## the reaction ring-C5* → CCCCC* on Ru(0001), ring-C5: a ring of bare carbon atoms
harmonic transition-state theory on rev-vdW-DF2 results
remark: this method missed its lab check on barriers
lg(k_fwd/s⁻¹) at 200 °C: 9.6
lg(k_fwd/s⁻¹) at 300 °C: 10.3
lg(k_fwd/s⁻¹) at 400 °C: 10.7
lg(k_rev/s⁻¹) at 300 °C: -4.0

## reaction of adsorbed NH₂ with adsorbed O to form adsorbed NH and OH on the N-terminated (10-11) surface of ε-TaN
harmonic transition-state theory on RPBE//rev-vdW-DF2 results
remark: the barrier may be too low, as DFT didn't follow the whole path; a much lower path may exist
common logarithm of the rate constant of the forward reaction in s⁻¹ per site, at 200 °C and unit coverages: -2.4
common logarithm of the rate constant of the forward reaction in s⁻¹ per site, at 300 °C and unit coverages: 0.2
common logarithm of the rate constant of the forward reaction in s⁻¹ per site, at 400 °C and unit coverages: 2.1
log10(k_rev/s⁻¹) at 300 °C, per site at unit coverages: 4.3

## elementary step CH₃C(O)O* + O* → CH₂C(O)O* + OH* on Rh(111)
harmonic transition-state theory on optB88-vdW//rev-vdW-DF2 results
remark: the same calculation in rev-vdW-DF2 missed its lab check on barriers
common logarithm of the rate constant of the forward reaction in s⁻¹ per site, at 200 °C and unit coverages: -6.1
common logarithm of the rate constant of the forward reaction in s⁻¹ per site, at 300 °C and unit coverages: -3.0
common logarithm of the rate constant of the forward reaction in s⁻¹ per site, at 400 °C and unit coverages: -0.7
log10(k_rev/s⁻¹) at 300 °C, per site at unit coverages: 3.9

## reaction of adsorbed NH₃ with adsorbed Br to form adsorbed NH₂ and adsorbed HBr on the Si-terminated (10-12) facet of TaSi₂
harmonic transition-state theory on RPBE//rev-vdW-DF2 results
common logarithm of the rate constant of the forward reaction in s⁻¹ per site, at 200 °C and unit coverages: 0.9
common logarithm of the rate constant of the forward reaction in s⁻¹ per site, at 300 °C and unit coverages: 3.1
common logarithm of the rate constant of the forward reaction in s⁻¹ per site, at 400 °C and unit coverages: 4.6
log10(k_rev/s⁻¹) at 300 °C, per site at unit coverages: 8.0

## the reaction SiH2* → SiH* + H* on Si-terminated CoSi2(111)
harmonic transition-state theory on optB88-vdW//rev-vdW-DF2 results
remark: the same calculation in rev-vdW-DF2 missed its lab check on barriers
lg(k_fwd/s⁻¹) at 200 °C: 3.6
lg(k_fwd/s⁻¹) at 300 °C: 5.2
lg(k_fwd/s⁻¹) at 400 °C: 6.3
log10(k_rev/s⁻¹) at 300 °C, per site at unit coverages: 4.7

## CH₃CH₂CH₂C* → CH₃CH₂CHC* + H* on C49 TiSi₂(021) (Si-terminated, a < c < b setting)
harmonic transition-state theory on rev-vdW-DF2 results
remark: this method missed its lab check on barriers
lg(k_fwd/s⁻¹) at 200 °C: 3.3
lg(k_fwd/s⁻¹) at 300 °C: 4.9
lg(k_fwd/s⁻¹) at 400 °C: 6.0
log10(k_rev/s⁻¹) at 300 °C, per site at unit coverages: 6.5

## reaction Mo((CH3)3CN)2(N(CH3)2)2(NH3)* → Mo((CH3)3CN)2(N(CH3)2)(NH3)* + N(CH3)2* on Mo/N-terminated β-Mo2N(001)
harmonic transition-state theory on optB88-vdW//rev-vdW-DF2 results
remark: the same calculation in rev-vdW-DF2 missed its lab check on barriers; the program warned about an electronic state
lg(k_fwd/s⁻¹) at 200 °C: 5.9
lg(k_fwd/s⁻¹) at 300 °C: 7.2
lg(k_fwd/s⁻¹) at 400 °C: 8.1
log10(k_rev/s⁻¹) at 300 °C, per site at unit coverages: 1.0

## the reaction Hf(N(CH3)2)2(NH)* + H* → Hf(N(CH3)2)(NH)* + HN(CH3)2* on Hf/N-terminated HfN(100)
harmonic transition-state theory on RPBE//rev-vdW-DF2 results
remark: the program warned about an electronic state; the saddle is only one stage's, and another may be higher; DFT didn't follow the whole path
common logarithm of the rate constant of the forward reaction in s⁻¹ per site, at 200 °C and unit coverages: -7.3
common logarithm of the rate constant of the forward reaction in s⁻¹ per site, at 300 °C and unit coverages: -3.5
common logarithm of the rate constant of the forward reaction in s⁻¹ per site, at 400 °C and unit coverages: -0.7
log10(k_rev/s⁻¹) at 300 °C, per site at unit coverages: 4.3